{"compound": "wurtzite AlN with Mg on 8.33% of the cation sites and Hf on 8.33% of the cation sites", "system": "(0001) film at +1% biaxial strain, one quasi-random Al40Mg4Hf4N48 cell", "method": "r²SCAN+rVV10", "remark": "this method missed its lab check", "electromechanical coupling coefficient k_t² [%]": 14.6}
{"compound": "wurtzite AlN co-doped with Zn (16.7% of cation sites) and Zr (16.7% of cation sites)", "system": "(0001) film at -1% biaxial strain, one quasi-random Al32Zn8Zr8N48 cell", "method": "PBEsol", "remark": "the same calculation in r2SCAN+rVV10 missed its lab check", "electromechanical coupling coefficient k_t² [%]": 9.9}
{"compound": "wurtzite AlN with 4.17% Lu on the cation sublattice", "system": "stress-free, one quasi-random Al46Lu2N48 cell", "method": "PBEsol", "remark": "the same calculation in r2SCAN+rVV10 missed its lab check", "electromechanical coupling coefficient k_t² [%]": 8.5}
{"compound": "wurtzite Ga0.75Sc0.25N with 4.17% B on the cation sublattice", "system": "stress-free, one quasi-random Ga34Sc12B2N48 cell", "method": "r2SCAN", "remark": "not checked against measurements", "electromechanical coupling coefficient k_t² [%]": 5.5}
{"compound": "cation-deficient wurtzite Al0.83Sc0.17N with 2.08% of cation sites vacant to compensate O on 6.25% of anion sites", "system": "stress-free, one quasi-random Al39Sc8N45O3 cell", "method": "r²SCAN+rVV10", "remark": "this method missed its lab check", "electromechanical coupling coefficient k_t² [%]": 14.6}
{"compound": "wurtzite ZnO:Li (8.33% of cation sites) with compensating O vacancies (4.17% of O sites)", "system": "stress-free, one quasi-random Zn44Li4O46 cell", "method": "HSE06", "remark": "not checked against measurements", "electromechanical coupling coefficient k_t² [%]": 8.2}
{"compound": "wurtzite AlN co-doped with Mg (12.5% of cation sites) and Hf (12.5% of cation sites)", "system": "stress-free, one quasi-random Al36Mg6Hf6N48 cell", "method": "HSE06", "remark": "the same calculation in r2SCAN+rVV10 missed its lab check", "electromechanical coupling coefficient k_t² [%]": 19.0}
{"compound": "wurtzite Ga0.75Sc0.25N with 16.7% Lu on the cation sublattice", "system": "stress-free, one quasi-random Ga28Sc12Lu8N48 cell", "method": "PBEsol", "remark": "not checked against measurements", "electromechanical coupling coefficient k_t² [%]": 18.1}
{"compound": "wurtzite AlN with 8.33% Dy on the cation sublattice", "system": "stress-free, one quasi-random Al44Dy4N48 cell", "method": "HSE06", "remark": "the same calculation in r2SCAN+rVV10 missed its lab check", "electromechanical coupling coefficient k_t² [%]": 8.7}
{"compound": "wurtzite GaN co-doped with Ca (8.33% of cation sites) and Sn (8.33% of cation sites)", "system": "stress-free, one quasi-random Ga40Ca4Sn4N48 cell", "method": "r2SCAN", "remark": "not checked against measurements", "electromechanical coupling coefficient k_t² [%]": 2.7}
{"compound": "selenium-substituted Zn0.67Mg0.33O in the wurtzite structure at an anion-site concentration of 8.33%", "system": "stress-free, one quasi-random Zn32Mg16O44Se4 cell", "method": "PBEsol", "remark": "not checked against measurements", "electromechanical coupling coefficient k_t² [%]": 10.0}
{"compound": "wurtzite AlN with 4.17% In on the cation sublattice", "system": "stress-free, one quasi-random Al46In2N48 cell", "method": "LDA", "remark": "the same calculation in r2SCAN+rVV10 missed its lab check", "electromechanical coupling coefficient k_t² [%]": 7.4}
{"compound": "wurtzite Al0.75Sc0.25N co-doped with Mg (8.33% of cation sites) and Hf (8.33% of cation sites)", "system": "stress-free, one quasi-random Al28Sc12Hf4Mg4N48 cell", "method": "HSE06", "remark": "the same calculation in r2SCAN+rVV10 missed its lab check", "electromechanical coupling coefficient k_t² [%]": 25.1}
{"compound": "wurtzite Ga0.75Sc0.25N with 16.7% Y on the cation sublattice", "system": "stress-free, one quasi-random Ga28Sc12Y8N48 cell", "method": "LDA", "remark": "not checked against measurements", "electromechanical coupling coefficient k_t² [%]": 18.8}
{"compound": "ZnO in the B4 (wurtzite) structure", "system": "(0001) film at -1% biaxial strain", "method": "LDA", "remark": "not checked against measurements", "electromechanical coupling coefficient k_t² [%]": 6.0}
{"compound": "wurtzite GaN with 8.33% Er on the cation sublattice", "system": "stress-free, one quasi-random Ga44Er4N48 cell", "method": "LDA", "remark": "not checked against measurements", "electromechanical coupling coefficient k_t² [%]": 3.4}
{"compound": "wurtzite AlN co-doped with Zn (8.33% of cation sites) and Si (8.33% of cation sites)", "system": "(0001) film at +3% biaxial strain, one quasi-random Al40Zn4Si4N48 cell", "method": "PBEsol", "remark": "the same calculation in r2SCAN+rVV10 missed its lab check", "electromechanical coupling coefficient k_t² [%]": 15.2}
{"compound": "wurtzite AlN co-doped with Mg (8.33% of cation sites) and Zr (8.33% of cation sites)", "system": "(0001) film at -1% biaxial strain, one quasi-random Al40Mg4Zr4N48 cell", "method": "PBEsol", "remark": "the same calculation in r2SCAN+rVV10 missed its lab check", "electromechanical coupling coefficient k_t² [%]": 9.1}
{"compound": "wurtzite GaN with Mg on 33.3% of the cation sites and Nb on 16.7% of the cation sites", "system": "stress-free, one quasi-random Ga24Mg16Nb8N48 cell", "method": "HSE06", "remark": "not checked against measurements", "electromechanical coupling coefficient k_t² [%]": 9.8}
{"compound": "Mg-doped wurtzite ZnO with Mg on 50% of cation sites, filling adjacent (0001) planes one after another", "system": "stress-free, Zn24Mg24O48 cell", "method": "HSE06", "remark": "not checked against measurements", "electromechanical coupling coefficient k_t² [%]": 14.7}
{"compound": "wurtzite AlN with B on 8.33% of the cation sites and Y on 8.33% of the cation sites", "system": "stress-free, one quasi-random Al40B4Y4N48 cell", "method": "r²SCAN+rVV10", "remark": "this method missed its lab check", "electromechanical coupling coefficient k_t² [%]": 8.7}
{"compound": "wurtzite GaN with 25% Sc on the cation sublattice", "system": "(0001) film at 0% biaxial strain, one quasi-random Ga36Sc12N48 cell", "method": "r2SCAN", "remark": "not checked against measurements", "electromechanical coupling coefficient k_t² [%]": 6.4}
{"compound": "wurtzite AlN co-doped with Zn (37.5% of cation sites) and Mo (12.5% of cation sites)", "system": "stress-free, one quasi-random Al24Zn18Mo6N48 cell", "method": "HSE06", "remark": "the same calculation in r2SCAN+rVV10 missed its lab check; the gap is narrow, which makes responses unsure; only r2SCAN+rVV10 found the lowest electronic state; an electronic state is unsure", "electromechanical coupling coefficient k_t² [%]": 9.6}
{"compound": "wurtzite AlN with Sc on 41.7% of the cation sites", "system": "(0001) film at -2% biaxial strain, one quasi-random Al28Sc20N48 cell", "method": "PBEsol", "remark": "the same calculation in r2SCAN+rVV10 missed its lab check", "electromechanical coupling coefficient k_t² [%]": 16.7}
{"compound": "wurtzite Al0.67Sc0.33N with Ca on 2.08% of the cation sites and O on 2.08% of the anion sites", "system": "stress-free, one quasi-random Al31Sc16CaN47O cell", "method": "LDA", "remark": "the same calculation in r2SCAN+rVV10 missed its lab check", "electromechanical coupling coefficient k_t² [%]": 29.7}
{"compound": "wurtzite AlN co-doped with Ca (8.33% of cation sites) and Si (8.33% of cation sites)", "system": "stress-free, one quasi-random Al40Ca4Si4N48 cell", "method": "HSE06", "remark": "the same calculation in r2SCAN+rVV10 missed its lab check", "electromechanical coupling coefficient k_t² [%]": 7.3}
{"compound": "wurtzite AlN with Li on 16.7% of the cation sites and P on 16.7% of the cation sites", "system": "stress-free, one quasi-random Al32Li8P8N48 cell", "method": "HSE06", "remark": "the same calculation in r2SCAN+rVV10 missed its lab check", "electromechanical coupling coefficient k_t² [%]": 9.4}
{"compound": "wz-ZnO with Ga and compensating vacancies on 8.33% and 4.17% of the cation lattice sites, respectively", "system": "stress-free, one quasi-random Zn42Ga4O48 cell", "method": "r2SCAN", "remark": "not checked against measurements", "electromechanical coupling coefficient k_t² [%]": 8.4}
{"compound": "wurtzite GaN co-doped with Mg (16.7% of cation sites) and Nb (8.33% of cation sites)", "system": "stress-free, one quasi-random Ga36Mg8Nb4N48 cell", "method": "LDA", "remark": "not checked against measurements", "electromechanical coupling coefficient k_t² [%]": 3.8}
{"compound": "wurtzite-type AlN with Sc substituting 33.3% of the cations in c-axis-oriented columns", "system": "stress-free, Al32Sc16N48 cell", "method": "r²SCAN+rVV10", "remark": "this method missed its lab check", "electromechanical coupling coefficient k_t² [%]": 18.7}
{"compound": "wurtzite AlN with 4.17% Sc on the cation sublattice", "system": "stress-free, one quasi-random Al46Sc2N48 cell", "method": "LDA", "remark": "the same calculation in r2SCAN+rVV10 missed its lab check", "electromechanical coupling coefficient k_t² [%]": 9.2}
{"compound": "wurtzite Ga0.75Sc0.25N with O on 12.5% of the anion sites and compensating vacancies on 4.17% of the cation sites", "system": "stress-free, one quasi-random Ga34Sc12N42O6 cell", "method": "LDA", "remark": "not checked against measurements", "electromechanical coupling coefficient k_t² [%]": 8.4}